First-principles data

r2SCAN predicts that SrGeRuO5 [C2/c] has a transport spin polarization for the optimal current direction of 0.0 %, a maximum altermagnetic spin splitting of 0.00 eV, an average altermagnetic spin splitting of 0.000 eV and an energy of the lowest non-altermagnetic order relative to the lowest altermagnetic order of -2.6 meV per magnetic atom.